Compound & Symmetry & Theory & Remark & ΔH$_{mix}$ relative to BaTiO$_3$ (Pm$\bar{3}$m) and SrTiO$_3$ (Pm$\bar{3}$m) [meV per atom] \\
\hline
BaSr2Ti3O9 & P-3m1 & PBEsol & doubtful: it includes the strain energy of another functional's geometry & 3.273 \\
Ba$_2$SrTi$_3$O$_9$ & #164 & rigid-ion Morse (force field) & doubtful: the cell and its end members may not have kept one structure & 3.330 \\